We ran DFT-r2SCAN on the Ti-Al compound TiAl$_5$ (P4/nmm) and found that its calculated band gap E$_g$ is 0.0 eV. We ran DFT-r2SCAN on barium iridium germanide (BaIrGe$_3$) (I4mm) and found that its volume per atom is 21 Å3/atom. We ran DD-RSH-CAM with spin-orbit coupling on pyrochlore Lu2Ge2O7 (Fd-3m) and found that its calculated difference between the lowest direct and fundamental band gaps (E$_{dir}$ − E$_g$) in DD-RSH-CAM is 0.09 eV. We ran r2SCAN+rVV10 on Li$_2$Ag$_8$Pb$_5$Mg$_5$S$_{20}$(21-1) (C2) (remark: may be polar) and found that its surface energy per unit area is 0.6 J m⁻². We ran HSEsol on Cs16Ag7Bi8GaCl48 (Fm-3m) and found that its magnetization M is 0.0 μ_B/atom. When Na$_2$NiGa$_6$Al$_{20}$O$_{41}$ (C2/m) is calculated with DFT-HSE06, the E$_f$ is -2.8 eV atom⁻¹. We ran DFT-r2SCAN on yttrium indium aluminum oxide (YInAl$_2$O$_6$) (Pmn2$_1$) and found that its clamped-ion permittivity ε$_∞$ computed with the r2SCAN functional is 3.93. We ran DFT-r2SCAN on rubidium manganese zinc arsenide (RbMnZnAs$_2$) (P4$_2$/mmc) and found that its volume per atom is 25 Å3/atom. When aluminum tungsten nitride (Al$_2$W$_3$N$_6$) (P6$_3$/mcm) is calculated with DD-r2SCANH with spin-orbit coupling, the E$_g$^dir − E$_g$ (DD-r2SCANH) is 0.63 eV. When BiTi6S13Br (R3) is calculated with HSE06+D3, the D$_{calc}$ is 3.66 g/cm3 and the energy relative to competing phases is 118 meV per atom. When Sc4Hf3O12 (R3) is calculated with DFT-r2SCAN, the D$_{calc}$ is 6.88 g/cm3, the energy relative to competing phases is 14 meV per atom and the cohesive energy of the solid is 7.46 eV atom⁻¹. When ZnBeAlPN$_4$ (Pc) is calculated with DFT-r2SCAN, the volume per atom is 9 Å3/atom. When zinc aluminum selenide (Zn$_2$Al$_2$Se$_5$) (C2) is calculated with DFT-HSE06, the calculated band gap E$_g$ is 3.0 eV. We ran r2SCAN+rVV10 on Hf$_2$ZrO$_5$Se (P2$_1$/c) and found that its E$_f$ is -3.4 eV atom⁻¹. We ran DFT-r2SCAN on the (151) face of vanadium cobalt boride (VCoB$_3$) (Cmcm) (no spin) and found that its surface energy per unit area is 2.7 J m⁻². We ran r2SCAN, without spin-orbit coupling, over all directions on Li$_3$Zn$_2$Be$_2$Al$_3$S$_{10}$ (Pna2$_1$) and found that its electron band mass is 0.42 m_0. We ran r2SCANh on Si$_9$O$_4$N$_6$ (P2$_1$) and found that its magnetization M is 0.0 μ_B/atom. We ran DFT-r2SCAN on the (110) face of Mg-Fe-Ir compound MgFeIr$_2$ (Fm-3m) and found that its work function is 4.6 eV. We ran DFT-r2SCAN on the Ba-Ir-Ga compound Ba$_2$Ir$_5$Ga$_2$ (R-3m) and found that its incompressibility is 149 GPa. When CrZr$_{15}$O$_6$N$_{18}$ (R3) is calculated with DFT-r2SCAN, the shear elastic modulus is 87 GPa and the E is 228 GPa. When barium tin arsenide (BaSnAs$_2$) (I4/mcm) is calculated with DFT-HSE06, the calculated direct band gap is 1.26 eV. We ran r2SCAN+rVV10 on Mg12Zn2AlMoTe16 (I-42m) (remark: the magnetic order is undecided) and found that its maximum local moment m$_{max}$ is 3.32 μ_B, its saturation magnetization is 0.06 T and its energy gain of the FM state over the most stable alternative spin configuration is -1 meV per magnetic atom. We ran DFT-r2SCAN on the (001) face of Li-Tb-Ni compound LiTb$_4$Ni (Cmc2$_1$) (another cut) and found that its surface energy per unit area is 0.7 J m⁻². We ran DFT-r2SCAN on LuHf2Pt3Sn2Bi (Cmc21) and found that its incompressibility is 107 GPa.